At the HSE06-D3(BJ)//r2SCAN+rVV10 with a CCSD(T) cluster correction level, the etch step (*CH2)Si(CH3)3 + HF(g) + H2O(g) → *CH3 + H2O(g) + SiF(CH3)3(g) (HF breaking the last Si-C back bond, with H2O as the proton's relay) on α-cristobalite SiO₂(101) surface with 4.9 single silanols/nm² (1.63 nm² supercell) (remark: r2SCAN+rVV10 missed its lab check on barriers) shows an E_a (from the adsorbed state) of 1.88 eV, an E_TS (relative to separated reactants) of 0.62 eV, a reverse barrier height measured from the adsorbed product state of 2.61 eV and an overall activation barrier including desorption (largest uphill energy difference from any state to a later one) of 1.88 eV.
At the r2SCAN meta-GGA level, a C–Ga defect pair (CO–GaHf) in ordered Hf₀.₅Zr₀.₅O₂ in Pc (polar orthorhombic phase, Hf and Zr in alternate (001) planes, charge +1, on the O site with 2 Hf at 2.12 to 2.24 Å and 2 Zr at 2.15 to 2.26 Å, atom: Ga with 4 O at 1.86 to 2.05 Å and 1 C at 1.93 Å, part of the defect) shows a net Bader charge on Ga in the ground state of 1.75 e.
At the transition-state theory on rev-vdW-DF2//r2SCAN+rVV10 level, the reaction O-H* + (O)2Zr(C5H5)(NMe2)* → (O)3Zr(C5H5)* + HNMe2 (later ligand exchange; following O-H* + ZrCp(NMe2)3 → O-Zr(C5H5)(NMe2)2* + HNMe2 and then O-H* + O-Zr(C5H5)(NMe2)2* → (O)2Zr(C5H5)(NMe2)* + HNMe2; the grafted Zr is bonded to three O of the surface) on (001) surface of monoclinic HfO₂, hydroxylated with 7.6 bridging OH per nm² (1.06 nm² surface cell) (remark: r2SCAN+rVV10 missed its lab check on barriers; a higher saddle may lie on the way; the products lie above the transition state) shows a log10 of the barrier-crossing rate constant (k in s⁻¹) at 100 °C of 4.8, a log10 of the barrier-crossing rate constant (k in s⁻¹) at 200 °C of 6.6, a log10 of the barrier-crossing rate constant (k in s⁻¹) at 300 °C of 7.9 and a log10 of the barrier-crossing rate constant (k in s⁻¹) at 400 °C of 8.7.
At the r2SCAN on HSE06 geometries level, Pd incorporated on the Ga sublattice (PdGa) in wurtzite GaN in P6₃mc (charge 0, spin 3/2, about C3v symmetry, nucleus: Ga with 4 N at 1.94 to 1.95 Å, 3.21 Å from the atom with the most spin, mean of 3 alike) (remark: the isotropic part lacks core polarization; in a test radical the isotropic part was over 25% off the all-electron value) shows a gallium-69 contact hyperfine constant of -9.49 MHz and a ⁶⁹Ga anisotropic hyperfine parameter b (A∥ = a + 2b) of 0.78 MHz.
According to r2SCAN+rVV10, the band of the Al-O stretch of OH bonded to two Al (mixed with the bend of OH bonded to two Al; the lower in wavenumber of 2 such; one mode per cell) at the reacting site after the step O-H* + Hf(MeCp)2Me(OMe) → O-Hf(MeCp)2(OMe)* + CH4 on OH-terminated α-Al₂O₃(0001) with 15.3 bridging OH nm⁻² (1.4 nm² supercell) (remark: such values missed their lab check in r2SCAN+rVV10; the product may have lower forms; less sure, as it couples to atoms that were held) has a harmonic vibrational frequency of 633 cm⁻¹.
According to a mean-field microkinetic model on RPBE//rev-vdW-DF2 (worse than guessing on published processes), thermal ALD of CuAl on Al/Cu-terminated η2-CuAl(001) (axes b < c < a) from Cu(hfac)(vtms), then Al(C2H5)3 (doses: 10 Pa for 2 s then 100 Pa for 10 s, with 5 s purges, hfac: hexafluoroacetylacetonate, vtms: vinyltrimethylsilane, SiC5H12) (remark: this model missed its lab check; the precursor already loosens a ligand as it lands; the model has no sink for the precursor's carbon, so any that stays limits growth; saturation is unsure, as dense layers rebuild the surface; no growth of CuAl, with solid C favoured; that may be false, as this functional puts deposition too far uphill; the co-reactant alone keeps depositing its own metal) has a net Al atom uptake per ALD cycle at 400 °C of 0.0083 atoms/nm² and a net Cu atom uptake per ALD cycle at 400 °C of 0.00 atoms/nm².
According to r2SCAN meta-GGA, a free-standing 1.59 nm diameter [0001] nanowire of WC in P6̄m2 (54 atoms per unit cell, composition W₂₇C₂₇) (remark: this method missed its lab check on elements' work functions; magnetic here, unlike the bulk, perhaps spuriously) has a work function of 5.05 eV.
At the HISS level, Pd on Al's site in wurtzite AlN in P63mc (net spin 2 μB at charge -1 and 1 μB at charge -2) (remark: this method missed its lab check) shows a (−/2−) double acceptor level above the valence band of 3.92 eV and a (−/2−) double acceptor level below the conduction band of 2.69 eV.
According to HSE06 on r2SCAN geometries, an O atom (neighbours Zn at 1.83 Å (which has 3 O), Zn at 1.95 Å (5 O), Zn at 1.97 Å (4 O); 2.78 Å from the defect) at interstitial H (charge -1; as H on metal; nearest metals In at 1.8 Å, In at 2.7 Å, Zn at 2.8 Å, Zn at 2.9 Å and Zn at 3.5 Å) in a-In–Ga–Zn–O with cation ratio In:Ga:Zn = 2:1:1 (remark: such values missed their lab check; a learned potential made the glass; usually not the lowest form at this charge) has a ¹⁷O QCC (C_Q) of -4.08 MHz and an EFG tensor asymmetry of 0.75.
According to RPBE//rev-vdW-DF2, the reaction Ti(CH3)2Cp2* → Ti(CH2)(CH3)Cp2* + H* on Si-terminated C54-TiSi2(111) precovered with 8.8 Cl per nm² (1.82 nm² cell) (remark: the barrier may be far too high, as the path may not begin at the reactant's lowest pose; the surface itself rearranges; counts from the reactant's rearranged layer; the top may be too high, as its layer is in a higher form than the reactant's; may include a further rebuilding of the surface; only an estimate, as no saddle converged; it binds differently on the clean surface) has a change in apparent activation energy relative to the clean surface, both measured from the gas phase of 2.75 eV.
At the r2SCAN+rVV10//rev-vdW-DF2 level, the reaction NiCp(NO)* → Ni(NO)* + (Cp)* on Al/Ni-terminated NiAl(110) precovered with 12.8 Al per nm² (0.94 nm² surface supercell) (remark: the same calculation in rev-vdW-DF2 missed its lab check on clean surfaces' barriers; the surface itself rearranges) shows a transition-state energy relative to the adsorbed reactant of 0.02 eV and a transition-state energy relative to the gas-phase reactant of -3.43 eV.
According to r2SCAN+rVV10, Re_4 cluster adsorbed on Mo(110) (putative global minimum, unreacted with the surface) (remark: this method missed its lab check) has an average adatom–adatom binding energy per atom of the cluster, isolated-adatom reference (positive = attractive) of 0.35 eV, an adatom detachment energy (one atom, final state an isolated adatom) of 0.77 eV, a ΔE per atom relative to bulk metal of 1.11 eV, a binding energy per atom relative to free atoms (positive = bound) of 6.85 eV and a binding energy relative to separate adsorbed clusters of 2 and 2 atoms (positive if bound) of 1.15 eV.